The neutral Te vacancy (next to 2 Pb and 4 Sn) in PbSnSTe [No. 2] (32-atom supercell, referenced to the pure elements) was studied in DFT-LDA (remark: doubtful: it includes the strain energy of another functional's geometry), where its ΔEf equals 2.13 eV.
An As substitutional on N in wurtzite BN (1 out of 36) was studied in SG4, where its substitution energy E_sub equals 9.70 eV.